DFT results

compound; symmetry; case; observed; functional; formation energy [eV per atom]
Cd2InGe2N5; C2221, no. 20; -; -; r²SCAN; -0.1
Gd-Pt-Bi compound GdPtBi; F-43m, no. 216; -; -; r²SCAN; -1.1
cesium chromium rhenium phosphide (Cs4CrReP4); C2/m, no. 12; -; -; r2SCAN+rVV10; -0.5
UReC2; Pnma; -; -; r²SCAN; -0.3
CaSiF6; R-3, no. 148; -; CaSiF6 (tetragonal): formation enthalpy = -2824 kJ/mol (298.15 K); HSE06; -3.7
KVCl2F2; P4/mbm, no. 127; -; -; r2SCAN+U; -2.5
NiPdO3; R-3; -; -; r2SCAN+U; -0.9
thallium bismuth chloride (Tl3BiCl6); P42/mmc, no. 131; -; -; PBE; -1.1
radium barium hafnium oxide (RaBaHf2O6); Fm-3m, no. 225; -; -; HSE06; -3.4
nickel titanium iridium oxide (Ni2TiIrO6); R3, no. 146; -; -; r²SCAN; -1.7
vanadium oxide (VO); P-3m1, no. 164; -; VO (cubic, Fm-3m): formation enthalpy = -432 kJ/mol; r2SCAN+U; -2.1
Si3H(NH2)NCl7; P1, no. 1; -; -; r2SCAN+D4; -1.1
yttrium indium nitride (Y2In3N5); Cmcm, no. 63; -; -; r²SCAN; -0.7
silver cobalt fluoride (AgCoF5); C2/c, no. 15; -; -; r2SCAN+U; -1.7
magnesium nickel zinc silicide (Mg5NiZnSi3); P3m1, no. 156; spin polarization neglected; -; r²SCAN; -0.1
ordered Ge0.5Si0.5HCl3; Pmn21, no. 31; -; -; r2SCAN+rVV10; -1.0
CrVO3; R-3; -; -; r2SCAN+U+rVV10; -2.5
rhodium telluride (Rh7Te); P4/nmm, no. 129; -; -; PBE; -0.1
beryllium gallium sulfide (BeGa2S4); Pc, no. 7; -; -; r²SCAN; -0.9
KNi2TeO6; Ama2, no. 40; -; -; r2SCAN+rVV10; -1.3
antiperovskite Ca3PbO; Pm-3m; -; -; PBE; -1.6
GePN3; Cc, no. 9; -; -; r²SCAN; -0.3
rubidium manganese chloride (RbMnCl4); P-1, no. 2; -; -; r2SCAN+U+rVV10; -1.6
Hg3GeO2F6; P-3m1, no. 164; -; -; r2SCAN+rVV10; -1.8